Simulation summary

(100)-oriented AsGa2Sb surface [P21], 11.4-Å-thick slab by r²SCAN => density of states within about 0.2 eV of the Fermi energy 0.200 states/eV per atom